DD-PBE0 on HSE06 geometries gives the (Si_B–Va_N) defect complex in h-BN in P63/mmc, no. 194 (at the measured lattice, charge -1, spin 1/2, about C2 symmetry) a total spin population on the B atoms of 0.44 electrons, a total spin population on the N atoms of 0.18 electrons and a total spin population on the Si atoms of 0.38 electrons.